Computed values

We ran HSEsol on Ir-site Fe (FeIr) in RuIr₃ [Pm3̄m, #221] (1 in 24) (remark: doubtful) and found that its total magnetic moment per cell is 3.39 μB.
We ran r2SCAN meta-GGA on N-site C (CN) (site 6 of 6) in BaWN₃ [P1, #1] (8.33% C) and found that its total magnetic moment per cell is 1 μB and its highest spin magnetic moment among all atomic sites is 0.135 μB.
We ran r²SCAN+rVV10 on O-site N (NO) (site 1 of 6) in CoI₂O₆ [P2₁, #4] (1 in 24) and found that its total magnetic moment per cell is 13 μB and its highest spin magnetic moment among all atomic sites is 2.787 μB.
We ran r²SCAN+D3(BJ) on a neutral S vacancy (VS) (site 1 of 4) in HfSn₃S₄Se₄ [P3m1, #156] (36-atom cell) (remark: doubtful: the moment doesn't fit the electron count, so bands are partly filled on this k-mesh) and found that its total magnetic moment per cell is 1.339 μB and its highest spin magnetic moment among all atomic sites is 0.277 μB.
When a neutral native Rh interstitial (Rhᵢ) in CsRhSe₂ [P3̄m1, #164] (36-atom cell) is calculated with HLE16, the total magnetic moment per cell is 1 μB and the highest spin magnetic moment among all atomic sites is 0.556 μB.
When a neutral Te-on-Ag antisite (TeAg) in RbAg₃Te₂ [P3̄m1, #164] (36-atom cell) is calculated with r²SCAN+D4, the total magnetic moment per cell is 0.949 μB and the highest spin magnetic moment among all atomic sites is 0.210 μB.
When O-site F (FO) (site 7 of 8) in LaCuW₂O₈ [P1̄, #2] (1 in 16) is calculated with DFT (PBEsol), the total magnetic moment per cell is 1 μB and the highest spin magnetic moment among all atomic sites is 0.235 μB.
When a neutral P vacancy (site 3 of 7) in In4Ga2AlP7 [R3m] (42-atom cell) is calculated with r2SCAN meta-GGA (remark: doubtful: the moment doesn't fit the electron count, so bands are partly filled on this k-mesh), the total magnetic moment per cell is 0.546 μB and the highest spin magnetic moment among all atomic sites is 0.049 μB.